Calculated properties

* tetragonal Ti4Mn [I4/m, no. 87]: PET-OMat-S (machine-learned potential) mean atomic volume 16 A^3/atom
* tetragonal SrCoHgGa2 [P4/mmm, no. 123]: r2SCAN mean atomic volume 21 A^3/atom